Calculations on In5N4P (I-4m2) with MACE-MPA-0 (machine-learned potential) yield a lowest optical phonon frequency at Γ (imaginary shown as negative) of 48.11 cm^-1.